Computed values

| formula | method | result |
|---|---|---|
| TiN on 1.9 nm HfO2 and 0.7 nm SiO2, cap plane with 3 Zr, oxygen plane with 3 N, contact plane with 4 Ga | r²SCAN | threshold voltage Vth 0.373 V; channel sheet charge density 4.73 10¹²/cm²; effective metal work function 4.58 eV |
| TiC on 2.1 nm HfO2 and 0.7 nm SiO2, oxygen plane with 3 vacant, contact plane with 4 vacant, second plane with 3 N and 1 O | drift-diffusion with the PBEsol/HSE06 barrier | threshold voltage Vth -0.201 V; channel sheet charge density 13.9 10¹²/cm² |
| MoC on 1.8 nm HfO2 and 0.7 nm SiO2, cap plane with 1 Al, contact plane with 2 Ir | LDA | threshold voltage Vth 0.404 V; log10 of the gate leakage current density -4.40 A/cm²; channel sheet charge density 4.32 10¹²/cm²; effective metal work function 4.61 eV; work of separation (WoS) 3.63 J/m^2 |